We ran r²SCAN on Sc4AsTe4 in C2/m, monoclinic and found that its formation energy is -1.49 eV atom⁻¹.
We ran GGA-PBEsol on NaLiCa2Br6 in R3, rhombohedral and found that its formation energy is -1.97 eV atom⁻¹.
In experiments on TaAl3 (I4/mmm), the formation enthalpy is -26.1 kcal/mol (298 K). When D022 tantalum trialuminide is calculated with HSE06, the formation energy is -0.41 eV atom⁻¹.
We ran HSE06 on SrMg5Se6 in C2/m, monoclinic and found that its formation energy is -1.50 eV atom⁻¹.
We ran HSE06 on MgScInAl in Pmmm, orthorhombic (remark: doubtful: it includes the strain energy of another functional's geometry) and found that its formation energy is -0.39 eV atom⁻¹.
When RuTe5 in Cmmm, orthorhombic is calculated with vdW-DF3-opt2, the formation energy is 0.08 eV atom⁻¹.
When Ag2HgSiSeTe3 in Cm is calculated with GGA-PBEsol, the formation energy is -0.10 eV atom⁻¹.
When Mo4SiGe in Pmc21 is calculated with BEEF-vdW, the formation energy is -0.02 eV atom⁻¹.
When Ag2SnSTe2 in P3m1, trigonal is calculated with HSE06, the formation energy is -0.10 eV atom⁻¹.
We ran HSE06 on Sc2Fe17 in R-3m, rhombohedral (remark: doubtful: it includes the strain energy of another functional's geometry) and found that its formation energy is 0.17 eV atom⁻¹.
When SrEuAg2Cu2Ge4 in C222, orthorhombic is calculated with r²SCAN, the formation energy is -0.38 eV atom⁻¹.
When Ni3CuIn2 in P3m1, trigonal is calculated with GGA-PBEsol, the formation energy is 0.24 eV atom⁻¹.
When CrTiSiC3 in P3m1, trigonal is calculated with HSE06, the formation energy is 0.12 eV atom⁻¹.
We ran LDA on Mg3Cd2Zn3O8 in Cm, monoclinic (remark: doubtful: it includes the strain energy of another functional's geometry) and found that its formation energy is -1.88 eV atom⁻¹.
When Mo2SnC in R3m is calculated with GGA-PBEsol, the formation energy is -0.04 eV atom⁻¹.
We ran MACE-MPA-0 (machine-learned potential) on W6PtNi in P4/mmm, tetragonal and found that its formation energy is 0.07 eV atom⁻¹.
We ran AM05 on Bi2Al3P3S3 in Pmm2, orthorhombic (remark: doubtful: it includes the strain energy of another functional's geometry) and found that its formation energy is -0.29 eV atom⁻¹.
When NbPt2Se4STe in Cm, monoclinic is calculated with r²SCAN, the formation energy is -0.52 eV atom⁻¹.
When tantalum(IV) selenide in P4_2/mnm, tetragonal is calculated with HSE06, the formation energy is -0.67 eV atom⁻¹.
When VSnNbS6 in Cm is calculated with MS-B86bl (remark: doubtful: it includes the strain energy of another functional's geometry), the formation energy is -0.55 eV atom⁻¹.
When In3S4 in Cmmm, orthorhombic is calculated with PET-MAD-S 1.6 (machine-learned potential), the formation energy is -0.72 eV atom⁻¹.
We ran LAK on TiMo3Se2Te6 in P3m1 (remark: doubtful: it includes the strain energy of another functional's geometry) and found that its formation energy is -0.41 eV atom⁻¹.
We ran MACE-MPA-0 (machine-learned potential) on YSc2GaN4 in P1, triclinic (P1 ordered phase, 54% dissimilar pairs) and found that its formation energy is -1.33 eV atom⁻¹.
When CsVCl6 in R-3m, rhombohedral is calculated with MS-B86bl, the formation energy is -1.22 eV atom⁻¹.
When BiAlCl6 in R-3, rhombohedral is calculated with SevenNet-0 (machine-learned potential), the formation energy is -1.26 eV atom⁻¹.
When Cu2FeAlO4 in P312 is calculated with r²SCAN, the formation energy is -1.78 eV atom⁻¹.
We ran GGA-PBEsol on WRu2Co in R-3m and found that its formation energy is 0.22 eV atom⁻¹.
We ran HSE06 on Nb2Mo3 in R-3m and found that its formation energy is -0.13 eV atom⁻¹.
We ran PET-MAD-S 1.6 (machine-learned potential) on GeIn4STe6 in P-3m1, trigonal (remark: doubtful: it includes the strain energy of another functional's geometry) and found that its formation energy is -0.35 eV atom⁻¹.
We ran GGA-PBEsol on Ca2LuAu7P3 in I-4m2, tetragonal and found that its formation energy is -0.57 eV atom⁻¹.
We ran GGA-PBEsol on Y3BiO7 in Cmcm and found that its formation energy is -2.86 eV atom⁻¹.
When BaTiS4 in C2/c, monoclinic is calculated with MACE-MPA-0 (machine-learned potential), the formation energy is -1.30 eV atom⁻¹.